{"compound": "CsCl-type PdCu", "method": "LDA", "mean Fermi speed [10⁵ m/s]": 3.578, "direction-averaged Drude plasma frequency [eV]": 5.978, "orientationally averaged ρλ figure of merit [10⁻¹⁶ Ω m²]": 8.644}
{"compound": "B2 IrAl", "space_group": "Pm-3m", "method": "PBEsol", "mean Fermi speed [10⁵ m/s]": 4.583, "Voigt–Reuss–Hill shear modulus [GPa]": 100.4, "Young's modulus (Voigt–Reuss–Hill average) [GPa]": 265.5, "stiffness matrix element C11 [GPa]": 331.6, "stiffness matrix element C12 [GPa]": 208.6, "stiffness matrix element C44 [GPa]": 139.4}
{"compound": "tetragonal RuNi", "space_group": "P4/mmm", "method": "PW91", "remark": "doubtful", "mean Fermi speed [10⁵ m/s]": 3.699}
{"compound": "hcp Re", "system": "+3% biaxial strain in the (10-10) plane", "method": "LDA+SOC", "remark": "doubtful", "mean Fermi speed [10⁵ m/s]": 4.725}
{"compound": "hcp Zn", "space_group": "P63/mmc", "system": "at 12 GPa", "method": "PBE", "remark": "doubtful", "mean Fermi speed [10⁵ m/s]": 14.04}
{"compound": "D022 VAl3", "space_group": "I4/mmm", "system": "+3% biaxial strain in the (001) plane, other dimensions held", "method": "PW91", "mean Fermi speed [10⁵ m/s]": 2.038, "strain energy E_s [meV per atom]": 25.44, "average in-plane stress (σ_xx + σ_yy)/2 (tensile > 0) [GPa]": 8.215}